Simulation summary

Sn5Si2C [No. 156]; DFT (PBEsol); bulk modulus: 57 GPa
Ti3Nb2Pd [No. 123]; PET-MAD-S 1.6 (machine-learned potential); bulk modulus: 126 GPa